{"compound": "ScAl3N4", "space_group": "Amm2", "method": "r2SCAN", "lattice thermal conductivity in its best direction at 300 K by the Boltzmann equation in r2SCAN [W/(m K)]": 117.43}
{"compound": "ordered ZnTe0.5Se0.5", "space_group": "#115", "method": "r2SCAN", "lattice thermal conductivity in its best direction at 300 K by the Boltzmann equation in r2SCAN [W/(m K)]": 12.91, "rise in the lattice thermal conductivity in r2SCAN at 300 K with one isotope of each element [%]": 4.1}
{"compound": "Ga4BaO7", "space_group": "#15", "method": "r2SCAN", "lattice thermal conductivity in its best direction at 300 K by the Boltzmann equation in r2SCAN [W/(m K)]": 6.18}
{"compound": "cadmium thiogermanate", "space_group": "#9", "method": "r2SCAN", "lattice thermal conductivity in its best direction at 300 K by the Boltzmann equation in r2SCAN [W/(m K)]": 1.41}
{"compound": "BiSr3N", "space_group": "#221", "method": "r2SCAN", "lattice thermal conductivity in its best direction at 300 K by the Boltzmann equation in r2SCAN [W/(m K)]": 2.87, "share of the lattice thermal conductivity in r2SCAN at 300 K that is left in grains of 50 nm [%]": 77}
{"compound": "GaMgAgSe3", "space_group": "#8", "method": "r²SCAN+rVV10", "lattice thermal conductivity in its best direction at 300 K by the Boltzmann equation in r2SCAN [W/(m K)]": 2.04}
{"compound": "Ga2CaTe4", "space_group": "#97", "system": "temperature: 300", "method": "r²SCAN+rVV10", "lattice thermal conductivity in its best direction at 300 K by the Boltzmann equation in r2SCAN [W/(m K)]": 2.45, "mean lattice thermal conductivity with one isotope of each element at 300 K by the Boltzmann equation in r2SCAN [W/(m K)]": 1.42, "share of the heat-carrying phonons' scattering that is by four-phonon collisions at 300 K by the Boltzmann equation in r2SCAN [%]": 11.9, "free path beyond which half of the heat is carried at 300 K by the Boltzmann equation in r2SCAN [nm]": 16.2, "lattice thermal conductivity along a at 300 K by the Boltzmann equation in r2SCAN [W/(m K)]": 0.86, "lattice thermal conductivity along b at 300 K by the Boltzmann equation in r2SCAN [W/(m K)]": 0.86}
{"compound": "YScSe3", "space_group": "Pnma", "system": "temperature: 300", "method": "r²SCAN+rVV10", "lattice thermal conductivity in its best direction at 300 K by the Boltzmann equation in r2SCAN [W/(m K)]": 2.11, "mean lattice thermal conductivity with one isotope of each element at 300 K by the Boltzmann equation in r2SCAN [W/(m K)]": 1.88, "share of the heat-carrying phonons' scattering that is by four-phonon collisions at 300 K by the Boltzmann equation in r2SCAN [%]": 13.7, "free path beyond which half of the heat is carried at 300 K by the Boltzmann equation in r2SCAN [nm]": 11.1, "lattice thermal conductivity along a at 300 K by the Boltzmann equation in r2SCAN [W/(m K)]": 2.11, "lattice thermal conductivity along b at 300 K by the Boltzmann equation in r2SCAN [W/(m K)]": 1.73}
{"compound": "epsilon-indium monoselenide", "method": "r²SCAN+rVV10", "lattice thermal conductivity in its best direction at 300 K by the Boltzmann equation in r2SCAN [W/(m K)]": 11.48}
{"compound": "zinc-blende magnesium selenide", "method": "r²SCAN+rVV10", "lattice thermal conductivity in its best direction at 300 K by the Boltzmann equation in r2SCAN [W/(m K)]": 25.40}
{"compound": "cubic diamond (carbon)", "method": "r2SCAN", "lattice thermal conductivity in its best direction at 300 K by the Boltzmann equation in r2SCAN [W/(m K)]": 2320.69}
{"compound": "ordered CsTe0.5Se1.5", "space_group": "#14", "method": "r²SCAN+rVV10", "lattice thermal conductivity in its best direction at 300 K by the Boltzmann equation in r2SCAN [W/(m K)]": 0.29}
{"compound": "TiCdLi2O4", "space_group": "#31", "system": "temperature: 300, grain: 20", "method": "r2SCAN", "lattice thermal conductivity in its best direction at 300 K by the Boltzmann equation in r2SCAN [W/(m K)]": 8.38, "mean lattice thermal conductivity with one isotope of each element at 300 K by the Boltzmann equation in r2SCAN [W/(m K)]": 6.02, "share of the heat-carrying phonons' scattering that is by four-phonon collisions at 300 K by the Boltzmann equation in r2SCAN [%]": 8.1, "free path beyond which half of the heat is carried at 300 K by the Boltzmann equation in r2SCAN [nm]": 49.7, "lattice thermal conductivity along a at 300 K by the Boltzmann equation in r2SCAN [W/(m K)]": 8.38, "lattice thermal conductivity along b at 300 K by the Boltzmann equation in r2SCAN [W/(m K)]": 3.60}
{"compound": "Mg2GeS4", "space_group": "Pnma", "method": "r²SCAN+rVV10", "lattice thermal conductivity in its best direction at 300 K by the Boltzmann equation in r2SCAN [W/(m K)]": 6.27, "rise in the lattice thermal conductivity in r2SCAN with dispersion forces at 300 K with one isotope of each element [%]": 1.9}
{"compound": "monticellite (calcium magnesium orthosilicate)", "space_group": "#62", "method": "r2SCAN", "lattice thermal conductivity in its best direction at 300 K by the Boltzmann equation in r2SCAN [W/(m K)]": 7.75}
{"compound": "MgCu2SiTeSe3", "space_group": "#8", "method": "r2SCAN", "lattice thermal conductivity in its best direction at 300 K by the Boltzmann equation in r2SCAN [W/(m K)]": 4.77}
{"compound": "InMg2CuSe4", "space_group": "#8", "method": "r²SCAN+rVV10", "lattice thermal conductivity in its best direction at 300 K by the Boltzmann equation in r2SCAN [W/(m K)]": 4.60}
{"compound": "Al5AgS8", "space_group": "#216", "method": "r²SCAN+rVV10", "lattice thermal conductivity in its best direction at 300 K by the Boltzmann equation in r2SCAN [W/(m K)]": 3.44}
{"compound": "AlMgON", "space_group": "#29", "method": "r2SCAN", "lattice thermal conductivity in its best direction at 300 K by the Boltzmann equation in r2SCAN [W/(m K)]": 76.83}
{"compound": "ZnIn4P4S", "space_group": "R3m", "method": "r²SCAN+rVV10", "lattice thermal conductivity in its best direction at 300 K by the Boltzmann equation in r2SCAN [W/(m K)]": 12.68}
{"compound": "Sn2BeMgP4", "space_group": "#82", "method": "r2SCAN", "lattice thermal conductivity in its best direction at 300 K by the Boltzmann equation in r2SCAN [W/(m K)]": 20.93, "mean lattice thermal conductivity with one isotope of each element at 300 K by the Boltzmann equation in r2SCAN [W/(m K)]": 22.52, "share of the heat-carrying phonons' scattering that is by four-phonon collisions at 300 K by the Boltzmann equation in r2SCAN [%]": 6.1, "free path beyond which half of the heat is carried at 300 K by the Boltzmann equation in r2SCAN [nm]": 281.4, "lattice thermal conductivity along a at 300 K by the Boltzmann equation in r2SCAN [W/(m K)]": 20.93, "lattice thermal conductivity along b at 300 K by the Boltzmann equation in r2SCAN [W/(m K)]": 20.93}
{"compound": "TmSbO4", "space_group": "P-1", "method": "r2SCAN", "lattice thermal conductivity in its best direction at 300 K by the Boltzmann equation in r2SCAN [W/(m K)]": 5.44}
{"compound": "Sr2OTe", "space_group": "#129", "method": "r2SCAN", "lattice thermal conductivity in its best direction at 300 K by the Boltzmann equation in r2SCAN [W/(m K)]": 4.43}
{"compound": "La2GeH2", "space_group": "P-3m1", "system": "temperature: 300", "method": "r2SCAN", "remark": "without scattering by electrons", "lattice thermal conductivity in its best direction at 300 K by the Boltzmann equation in r2SCAN [W/(m K)]": 5.92, "mean lattice thermal conductivity with one isotope of each element at 300 K by the Boltzmann equation in r2SCAN [W/(m K)]": 5.67, "lattice thermal conductivity along a at 300 K by the Boltzmann equation in r2SCAN [W/(m K)]": 5.92, "lattice thermal conductivity along b at 300 K by the Boltzmann equation in r2SCAN [W/(m K)]": 5.92, "lattice thermal conductivity along c at 300 K by the Boltzmann equation in r2SCAN [W/(m K)]": 4.99}